Calculated properties

Formula	Functional	Remark	Result
a-Ge29Sb7Te64	r²SCAN+rVV10	a learned potential made the glass	density 5.47 g/cm³
a-(Ta2O5)0.709(BaO)0.291	r²SCAN+rVV10	a learned potential made the glass	density 7.085 g/cm³; Young's modulus 72.304 GPa; mean coordination of the cations 6.048; mean bond length 2.156 Å; formation energy -3.105 eV/atom